Computed values

| Crystal | Case | Method | Remark | Transition level above valence band of orthorhombic Hf0.5Zr0.5O2 (+1/-1) [eV] |
|---|---|---|---|---|
| O vacancy with added H near the interface of orthorhombic Hf0.5Zr0.5O2(100) on amorphous SiO2 | located 0.3 Å inside the orthorhombic Hf0.5Zr0.5O2 layer from interface 1 | TASK | one site in one model; includes a wider rearrangement of the stack; the same calculation in HSE06 missed its lab check | 3.86 |